Relaxed structures from a DFT study of Cu on In's site at the In core of the 30° Shockley partial in InP (F-43m)

They can include metastable forms and reference structures, such as a clean host or a free molecule. Learned potentials proposed many of the starting structures, and made any amorphous part.

The defect in the dipole's cell (CuIn287P288, charge +3, net moment 1 μB), relaxed in r2SCAN:
576
Lattice="22.3452 -20.4671 0.9988 21.172 20.4671 -0.9253 0 0 16.707" pbc="T T T"
P 13.006 9.786 -0.396
P 27.514 9.782 -0.252
In 15.43 10.635 -0.281
In 29.914 10.63 -0.344
P 15.459 13.207 -0.272
P 17.895 6.391 -0.221
P 25.144 6.374 -0.178
In 20.312 7.229 -0.182
In 27.54 7.235 -0.232
P 20.284 9.785 -0.21
In 22.696 10.63 -0.203
P 22.698 13.186 -0.177
In 17.889 14.045 -0.191
In 25.105 14.035 -0.208
P 22.811 2.966 -0.085
In 17.969 3.838 -0.142
In 25.207 3.822 -0.099
P 17.952 16.608 -0.112
P 25.128 16.589 -0.132
In 20.383 17.47 -0.085
In 15.864 0.441 0.044
P 13.526 -0.481 0.142
P 20.555 -0.429 0.059
P 27.848 -0.436 0.099
In 22.96 0.415 0.058
P 18.302 -3.828 0.21
P 25.586 -3.837 0.225
In 20.709 -2.982 0.182
In 30.233 0.468 0.162
In 13.552 -3.035 0.291
In 28 -2.99 0.285
P 30.526 -7.235 0.41
P 32.967 -3.744 0.425
In 11.179 -6.567 0.476
In 32.939 -6.341 0.514
P 11.229 -4.053 0.488
P 8.743 -7.297 0.612
In 6.348 -3.012 0.727
In 35.399 -2.887 0.78
P 6.387 -0.449 0.86
In 4.054 0.465 0.972
P 42.916 -0.435 1.065
P 35.494 -0.301 1.07
In 40.522 0.43 1.119
P 4.408 2.998 1.229
In 6.862 3.826 1.298
P 6.922 6.384 1.42
In 35.905 3.886 1.463
P 35.968 6.431 1.532
P 9.973 -0.641 1.626
In 9.361 7.194 1.622
Cu 33.548 0.625 1.656
P 11.894 2.918 1.719
P 33.577 2.895 1.702
In 31.148 7.286 1.724
P 31.138 9.824 1.734
In 11.794 10.657 1.674
P 14.245 6.381 1.771
P 16.651 9.792 1.817
In 26.308 10.631 1.844
In 14.304 3.822 1.852
In 28.796 3.852 1.922
P 21.525 6.378 1.915
P 28.762 6.4 1.851
In 16.667 7.23 1.856
In 23.932 7.226 1.909
P 23.903 9.78 1.884
In 19.073 10.633 1.875
P 19.09 13.193 1.897
P 26.305 13.184 1.868
In 21.507 14.044 1.919
P 19.187 2.977 1.969
P 26.421 2.965 1.995
In 21.595 3.824 1.993
P 21.563 16.603 1.998
In 23.977 17.467 1.981
In 12.243 0.406 2.143
In 26.582 0.414 2.148
In 21.947 -16.614 2.222
P 16.958 -0.425 2.194
P 24.19 -0.444 2.154
P 31.592 -0.292 2.22
In 19.36 0.428 2.153
P 19.532 -17.481 2.257
P 22.011 -14.057 2.319
In 24.431 -13.206 2.332
In 21.998 -6.393 2.345
P 21.933 -3.837 2.276
In 17.108 -2.978 2.303
In 24.344 -2.997 2.295
In 17.209 -13.191 2.375
P 17.201 -10.64 2.413
P 24.453 -10.645 2.37
In 19.614 -9.791 2.368
In 26.875 -9.801 2.422
P 19.585 -7.237 2.357
P 26.874 -7.233 2.398
In 14.757 -6.4 2.442
P 14.714 -3.846 2.406
P 29.277 -3.802 2.391
In 29.296 -6.382 2.478
In 9.962 -3.105 2.47
In 31.688 -2.876 2.452
P 31.727 -10.693 2.571
In 12.377 -9.81 2.557
P 12.36 -7.266 2.601
P 34.16 -7.226 2.615
In 7.535 -6.443 2.708
In 36.586 -6.385 2.795
P 7.56 -3.893 2.765
In 7.818 0.424 2.794
P 36.635 -3.803 2.854
In 39.087 -2.99 2.972
P 2.958 -0.44 3.078
In 0.573 0.437 3.12
In 36.859 0.475 3.129
P 39.247 -0.428 3.168
P 8.135 2.923 3.371
P 37.109 3.006 3.515
In 34.776 7.272 3.635
In 10.594 3.717 3.747
In 32.366 3.891 3.716
P 10.585 6.303 3.732
P 32.371 6.434 3.782
In 13.001 7.204 3.841
P 13.006 9.783 3.78
In 29.925 10.656 3.832
In 27.546 7.246 3.939
P 27.524 9.796 3.924
In 15.427 10.639 3.891
P 15.449 13.213 3.893
P 15.529 2.97 3.978
P 30.01 2.997 4.012
In 17.953 3.82 4.04
P 17.887 6.378 3.957
P 25.151 6.38 3.999
In 20.305 7.225 3.996
P 20.284 9.784 3.966
In 22.698 10.635 3.974
P 22.713 13.195 3.999
In 17.88 14.043 3.981
In 25.123 14.052 3.969
P 25.186 16.613 4.044
P 22.818 2.969 4.091
In 25.211 3.828 4.073
P 17.938 16.607 4.056
In 20.366 17.464 4.091
P 20.597 -0.435 4.232
In 15.667 0.425 4.244
In 22.989 0.42 4.233
In 30.148 0.447 4.178
P 23.131 -17.476 4.307
In 25.556 -16.615 4.323
P 27.788 -0.453 4.263
In 18.345 -16.604 4.351
P 25.629 -14.058 4.425
In 20.811 -13.197 4.412
P 23.214 -7.239 4.44
In 18.382 -6.392 4.448
P 18.323 -3.839 4.385
P 25.576 -3.844 4.4
In 20.724 -2.988 4.36
In 27.991 -3.005 4.448
P 13.227 -0.436 4.369
P 18.397 -14.051 4.45
In 28.055 -13.218 4.499
P 28.089 -10.653 4.521
P 20.818 -10.641 4.454
In 16.006 -9.796 4.512
In 23.235 -9.797 4.454
P 15.978 -7.248 4.512
In 25.632 -6.404 4.473
In 13.479 -2.986 4.472
P 13.603 -10.659 4.607
In 30.515 -9.815 4.638
P 30.526 -7.235 4.584
P 32.969 -3.757 4.577
In 11.115 -6.356 4.662
In 32.942 -6.353 4.678
P 11.06 -3.768 4.68
P 8.737 -7.263 4.79
In 6.434 -3.006 4.896
In 35.418 -3.005 4.96
P 6.726 -0.445 4.987
In 4.28 0.423 5.118
P 42.849 -0.44 5.241
P 35.71 -0.437 5.269
In 40.466 0.441 5.273
P 4.442 2.977 5.396
In 6.884 3.809 5.456
In 35.983 3.931 5.621
P 6.931 6.372 5.582
In 33.536 0.666 5.725
P 35.981 6.462 5.716
In 9.363 7.193 5.79
In 11.793 10.654 5.849
P 11.844 2.883 5.926
P 33.563 3.149 5.861
In 31.15 7.268 5.88
P 31.14 9.811 5.9
In 14.276 3.792 6.041
P 14.231 6.358 5.952
P 28.761 6.4 6.025
In 16.655 7.22 6.03
P 16.645 9.786 5.989
In 19.068 10.63 6.049
In 26.306 10.626 6.018
P 19.192 2.977 6.142
In 28.791 3.855 6.084
P 21.526 6.378 6.091
In 23.932 7.225 6.084
P 23.901 9.778 6.061
P 19.088 13.193 6.069
P 26.299 13.177 6.05
In 21.506 14.045 6.09
In 23.98 17.477 6.139
P 26.419 2.968 6.172
In 21.598 3.824 6.167
P 21.565 16.605 6.164
P 16.976 -0.435 6.292
P 24.188 -0.442 6.345
P 31.39 -0.435 6.341
In 19.37 0.427 6.29
In 26.577 0.42 6.335
P 19.516 -17.477 6.429
In 21.934 -16.611 6.399
P 22.002 -14.056 6.495
In 24.42 -13.201 6.51
P 24.445 -10.644 6.546
In 19.62 -9.783 6.548
P 19.587 -7.231 6.541
In 22 -6.39 6.526
P 14.713 -3.856 6.531
P 21.935 -3.835 6.462
In 17.105 -2.986 6.459
In 24.345 -2.996 6.474
In 17.222 -13.172 6.551
P 17.208 -10.626 6.598
In 26.868 -9.809 6.602
P 26.861 -7.245 6.574
In 14.761 -6.408 6.597
P 29.251 -3.837 6.565
In 31.676 -2.998 6.624
In 12.108 0.399 6.564
P 31.726 -10.695 6.743
In 12.377 -9.819 6.686
P 12.362 -7.276 6.688
In 29.282 -6.408 6.655
P 34.159 -7.231 6.79
In 7.529 -6.457 6.9
In 9.928 -3.104 6.91
In 36.593 -6.416 6.985
P 7.53 -3.911 6.987
P 36.647 -3.841 7.054
In 39.095 -3.011 7.155
P 2.977 -0.427 7.168
In 0.579 0.436 7.24
In 7.679 0.44 7.219
P 39.29 -0.448 7.368
In 36.942 0.482 7.388
P 8.091 2.959 7.572
P 9.933 -0.632 7.735
P 37.109 3.015 7.697
In 34.779 7.314 7.815
In 10.562 3.736 7.942
P 10.575 6.316 7.91
In 32.33 3.955 7.969
P 32.37 6.479 7.971
In 12.996 7.206 8.018
P 13.005 9.783 7.956
In 29.917 10.624 8.005
P 17.893 6.393 8.132
In 27.541 7.235 8.118
P 20.282 9.786 8.142
P 27.515 9.782 8.101
In 15.431 10.629 8.072
P 15.459 13.2 8.081
In 25.104 14.035 8.146
P 15.558 2.975 8.152
P 30 3.006 8.188
In 17.968 3.839 8.212
P 25.145 6.375 8.176
In 20.311 7.23 8.172
In 22.695 10.63 8.151
P 22.696 13.186 8.176
In 17.888 14.04 8.161
P 17.954 16.605 8.239
P 25.127 16.589 8.221
P 22.811 2.967 8.27
In 25.205 3.824 8.253
In 20.385 17.469 8.268
P 27.802 -0.455 8.44
P 20.554 -0.428 8.414
In 15.864 0.442 8.399
In 22.958 0.416 8.414
In 30.151 0.474 8.405
P 23.134 -17.478 8.473
In 18.355 -16.6 8.533
In 25.563 -16.619 8.482
In 20.709 -2.981 8.536
P 13.526 -0.481 8.496
P 25.63 -14.063 8.59
P 18.399 -14.049 8.628
In 20.813 -13.196 8.592
P 20.821 -10.642 8.631
In 23.237 -9.797 8.634
P 23.217 -7.24 8.618
In 18.37 -6.381 8.626
P 18.302 -3.827 8.563
P 25.58 -3.844 8.578
In 13.552 -3.036 8.645
In 27.996 -3.011 8.629
In 28.06 -13.233 8.666
P 28.088 -10.665 8.696
In 15.995 -9.778 8.691
P 15.961 -7.228 8.693
In 25.634 -6.404 8.652
P 13.58 -10.611 8.786
In 30.514 -9.826 8.815
P 30.522 -7.246 8.762
In 11.179 -6.568 8.829
P 11.229 -4.054 8.841
P 32.966 -3.775 8.766
In 32.942 -6.374 8.859
P 8.745 -7.302 8.964
In 6.348 -3.013 9.081
In 35.416 -3.021 9.141
P 6.386 -0.45 9.213
In 4.052 0.464 9.324
P 42.914 -0.435 9.417
P 35.691 -0.443 9.456
In 40.522 0.436 9.464
P 4.406 2.997 9.582
In 6.861 3.824 9.651
In 35.988 3.944 9.808
P 6.92 6.381 9.773
P 35.983 6.471 9.884
P 9.972 -0.642 9.979
In 33.545 0.676 10.004
In 9.359 7.19 9.975
In 11.793 10.647 10.028
P 11.893 2.917 10.073
P 33.568 3.158 10.062
P 14.243 6.381 10.125
In 31.148 7.287 10.078
P 31.141 9.824 10.088
In 14.303 3.823 10.206
P 28.763 6.402 10.205
In 16.666 7.23 10.21
P 16.649 9.792 10.173
P 23.904 9.781 10.238
In 19.071 10.632 10.229
In 26.31 10.63 10.197
P 26.306 13.183 10.221
P 19.187 2.978 10.323
P 26.421 2.966 10.349
In 21.596 3.825 10.348
In 28.789 3.858 10.277
P 21.525 6.379 10.269
In 23.933 7.227 10.264
P 19.089 13.193 10.251
In 21.506 14.043 10.273
In 23.977 17.467 10.334
P 21.562 16.603 10.352
P 16.96 -0.424 10.549
P 24.193 -0.443 10.51
P 31.392 -0.437 10.539
In 12.243 0.406 10.497
In 19.361 0.43 10.509
In 26.582 0.418 10.512
P 19.525 -17.478 10.609
In 21.945 -16.615 10.574
P 21.935 -3.834 10.63
In 24.345 -2.996 10.65
P 22.006 -14.059 10.672
In 17.226 -13.168 10.727
In 24.427 -13.211 10.686
P 24.447 -10.651 10.724
In 19.621 -9.782 10.721
P 19.588 -7.23 10.71
In 22 -6.389 10.699
P 29.248 -3.839 10.747
In 17.108 -2.976 10.657
P 17.209 -10.624 10.766
In 26.868 -9.813 10.776
P 26.861 -7.248 10.752
In 14.757 -6.398 10.795
In 29.282 -6.412 10.833
P 14.714 -3.844 10.76
In 9.963 -3.106 10.823
In 31.673 -3.009 10.814
P 31.725 -10.698 10.925
In 12.38 -9.809 10.911
P 12.361 -7.266 10.954
P 34.16 -7.237 10.972
In 7.538 -6.448 11.061
P 7.56 -3.896 11.118
In 7.817 0.424 11.147
In 36.593 -6.42 11.164
P 36.646 -3.844 11.234
In 39.095 -3.012 11.33
P 2.959 -0.44 11.43
P 39.289 -0.447 11.534
In 0.574 0.437 11.472
In 36.941 0.488 11.582
P 8.135 2.923 11.725
P 37.109 3.023 11.88
In 34.788 7.28 12.002
In 10.593 3.717 12.101
P 10.584 6.303 12.087
P 13.004 9.783 12.138
In 32.331 3.947 12.185
P 32.371 6.47 12.155
In 13 7.204 12.197
In 29.929 10.651 12.189
P 15.529 2.97 12.332
P 17.887 6.379 12.311
In 20.305 7.226 12.35
In 27.548 7.246 12.298
P 20.284 9.784 12.32
P 27.526 9.795 12.278
In 15.427 10.633 12.253
In 22.698 10.635 12.328
P 15.451 13.205 12.267
In 17.881 14.037 12.34
In 25.123 14.052 12.322
P 22.821 2.97 12.445
P 30 2.999 12.371
In 17.953 3.82 12.394
In 25.214 3.828 12.433
P 25.152 6.38 12.352
P 22.713 13.195 12.353
P 17.941 16.6 12.418
P 25.187 16.613 12.397
In 20.368 17.461 12.448
P 27.797 -0.455 12.622
P 20.602 -0.433 12.587
In 15.666 0.425 12.597
In 22.996 0.421 12.593
In 30.149 0.469 12.615
P 23.128 -17.476 12.66
In 18.358 -16.597 12.712
In 25.555 -16.616 12.676
P 18.325 -3.836 12.738
In 20.726 -2.985 12.714
P 13.226 -0.436 12.722
P 25.627 -14.06 12.778
P 18.398 -14.045 12.805
In 20.814 -13.194 12.767
P 20.819 -10.639 12.808
In 23.235 -9.796 12.809
P 23.213 -7.238 12.794
In 18.384 -6.388 12.802
In 25.631 -6.404 12.829
P 25.576 -3.844 12.755
In 13.479 -2.986 12.826
In 27.992 -3.011 12.812
In 28.054 -13.22 12.853
P 28.087 -10.656 12.876
In 16.009 -9.79 12.868
P 15.98 -7.243 12.866
P 30.524 -7.241 12.941
P 32.97 -3.77 12.949
P 13.606 -10.653 12.963
In 30.514 -9.82 12.993
In 11.116 -6.357 13.016
In 32.943 -6.367 13.038
P 11.06 -3.769 13.034
P 8.738 -7.266 13.145
In 6.434 -3.006 13.248
In 35.423 -3.007 13.324
P 6.726 -0.445 13.34
In 4.28 0.424 13.472
P 35.703 -0.438 13.648
P 42.864 -0.444 13.599
In 40.488 0.442 13.648
P 4.443 2.978 13.749
In 6.884 3.81 13.809
P 6.932 6.374 13.937
In 35.992 3.931 14.012
P 35.985 6.463 14.08
In 9.364 7.195 14.145
In 11.792 10.66 14.207
In 33.568 0.669 14.292
P 11.844 2.884 14.28
P 33.573 3.156 14.264
P 14.231 6.358 14.306
In 31.15 7.271 14.267
P 16.647 9.783 14.348
P 31.141 9.813 14.264
In 14.275 3.792 14.394
P 21.526 6.378 14.443
P 28.761 6.399 14.382
In 16.656 7.218 14.386
In 23.933 7.225 14.438
P 23.902 9.778 14.413
In 19.069 10.629 14.405
In 26.306 10.626 14.372
P 19.09 13.191 14.426
P 26.299 13.177 14.403
In 21.508 14.044 14.445
P 19.192 2.977 14.495
P 26.424 2.965 14.528
In 21.599 3.825 14.52
In 28.796 3.854 14.468
P 21.567 16.604 14.52
In 23.981 17.476 14.493
P 16.976 -0.434 14.645
In 19.37 0.427 14.643
P 24.204 -0.439 14.702
P 31.388 -0.431 14.732
In 26.6 0.419 14.711
P 19.518 -17.475 14.789
In 21.936 -16.61 14.754
P 22.003 -14.055 14.85
P 21.938 -3.833 14.816
In 17.106 -2.986 14.813
In 24.348 -2.993 14.831
In 17.224 -13.17 14.91
In 24.421 -13.2 14.864
P 24.446 -10.643 14.9
In 19.622 -9.782 14.903
P 19.589 -7.229 14.895
P 26.861 -7.244 14.929
In 22.002 -6.388 14.88
P 14.714 -3.856 14.886
P 29.249 -3.834 14.925
In 12.107 0.4 14.918
P 17.21 -10.624 14.953
In 12.377 -9.819 15.044
In 26.868 -9.807 14.956
P 12.363 -7.276 15.043
In 14.762 -6.408 14.952
In 29.281 -6.405 15.011
In 31.673 -2.997 14.997
P 31.727 -10.692 15.1
P 34.156 -7.223 15.156
In 7.53 -6.456 15.252
In 36.586 -6.399 15.348
P 7.53 -3.911 15.34
In 9.928 -3.104 15.263
P 36.636 -3.822 15.429
In 39.09 -3.01 15.511
P 2.982 -0.427 15.524
In 0.586 0.437 15.6
In 7.679 0.441 15.572
P 39.298 -0.45 15.724
In 36.939 0.454 15.816
P 8.091 2.96 15.926
P 9.932 -0.632 16.088
P 37.117 3.004 16.073
In 34.771 7.305 16.183
In 10.562 3.737 16.296
P 10.576 6.318 16.264
P 32.373 6.448 16.343
In 32.369 3.908 16.429
In 12.997 7.208 16.372
P 15.558 2.975 16.505
P 30.011 2.996 16.548
P 23.137 -17.476 16.828
In 25.565 -16.618 16.836
In 18.351 -16.602 16.896
P 25.632 -14.06 16.944
In 20.814 -13.196 16.948
P 18.401 -14.05 16.984
In 28.062 -13.229 17.02
P 20.823 -10.641 16.986
In 15.994 -9.783 17.046
In 23.239 -9.795 16.989
P 15.96 -7.232 17.047
P 23.221 -7.237 16.972
In 18.37 -6.383 16.98
In 25.638 -6.397 17.007
P 28.091 -10.66 17.05
P 13.579 -10.617 17.142
In 30.516 -9.817 17.17
